Computed values

cubic ZrN (Fm-3m), in biaxial tension in (110), equal strains in the plane, free along its normal
functional: r2SCAN
lowest phonon frequency (over a small supercell's wavevectors without the translations, negative if imaginary, at 8% biaxial strain): 1.56 THz